Simulation summary

- Rb3TaTe4 (I-43m), +3.6% biaxial strain in the (001) plane: PBEsol harmonic mean of the directional hole effective masses 0.822 m_0, E(ε) − E(0) 8.822 meV per atom, ⟨σ$_{∥}$⟩ (tension positive) 0.901 GPa
- B$_{8}$P$_{6}$SbAs (Amm2, orthorhombic), under uniaxial strain of -3.6% in the [001] direction, other dimensions fixed: GFN1-xTB (tight binding) harmonic mean of the directional hole effective masses 0.228 m_0, E(ε) − E(0) 14.91 meV per atom, stress along the uniaxial loading direction (positive for tension) -10.71 GPa
- In$_{3}$GaAl$_{2}$Sb$_{5}$P (Cm, monoclinic): LAK harmonic mean of the directional hole effective masses 0.105 m_0, median photon energy of the optical transitions 3.422 eV
- thallium titanium oxide Tl$_{2}$Ti$_{2}$O$_{7}$ (C2/m, monoclinic): SCAN+rVV10 harmonic mean of the directional hole effective masses 1.387 m_0